First-principles data

| compound | space group | case | method | remark | engineering tensile strain at the peak stress [%] |
|---|---|---|---|---|---|
| TiO2 | P42/mnm | rutile-type structure, in tension along [100], other stresses relaxed | RPBE | not checked against measurements; in r2SCAN an instability sets in before the peak | 25 |
| zirconia | No. 14 | baddeleyite lattice, a < b < c, β = 99°, stretched along [100], other σij = 0 | RPBE | not checked against measurements; the functionals may not fail in the same way; the crystal gives way abruptly | 6.2 |
| indium phosphide | No. 186 | wurtzite, uniaxial tension along [21̄1̄0], all other stress components relaxed | RPBE | not checked against measurements | 30 |
| Ni3Sn4 | C2/m | Ni3Sn4-type structure, axes b < c < a, β = 105°, in tension along [100], other stresses relaxed | PBEsol | not checked against measurements | 12 |
| TiB2 | P6/mmm | AlB2-type structure, in tension along [0001], other stresses relaxed | RPBE | not checked against measurements; in r2SCAN an instability sets in before the peak | 32.5 |